Simulation summary

We ran rev-vdW-DF2//r²SCAN+rVV10 on the reaction O-Si(SiCl3)Cl(OH)* + H2O → O-Si(SiCl3)(OH)2* + HCl (co-reactant's ligand exchange; following O-H* + Si2Cl6 → O-Si(SiCl3)Cl2* + HCl and then O-Si(SiCl3)Cl2* + H2O → O-Si(SiCl3)Cl(OH)* + HCl; the grafted Si is bonded to one O of the surface; SiCl3 = trichlorosilyl) on α-cristobalite SiO$_{2}$(101) slab with 4.9 single Si–OH groups per square nanometer of surface (1.63 nm² cell) (remark: not checked against measurements) and found that its E(pre-reaction complex) − E(surface) − E(gas-phase reactant) is -0.73 eV, its E$_{rxn}$ (non-interacting reactants to non-interacting products) is -0.05 eV, its E(separated products) − E(separated reactants) at the best site found is -0.10 eV, its ΔE$_{rxn}$ from separated reactants to products still adsorbed on the surface is -0.40 eV and its energy cost of releasing the product molecule from the surface into the gas phase is 0.35 eV.